r2SCAN+rVV10 gives an isolated slab with 6 metal-atom layers built from bulk P21/c ZrO₂ in the (1̄11) orientation (bare, doped with 1 Ge for Zr per 44 Å² cell, dopants in the middle layers) (remark: not checked against measurements) an E_sol (from rutile GeO₂, releasing m-ZrO₂) of 1.156 eV per Ge and a magnitude of the dopant-induced change in the vacuum potential step across the slab of 0.00 eV. r2SCAN on r2SCAN+rVV10 geometries predicts that an isolated slab with 6 metal-atom layers built from bulk P21/c Hf₀.₅Zr₀.₅O₂ in the (1̄11) orientation (Hf and Zr in alternate planes, bare, doped with 1 Ge for Hf per 44 Å² cell, dopants in the middle layers) (remark: not checked against measurements) has an E_sol (from rutile GeO₂, releasing m-HfO₂) of 1.136 eV per Ge and a magnitude of the dopant-induced change in the vacuum potential step across the slab of 0.03 eV.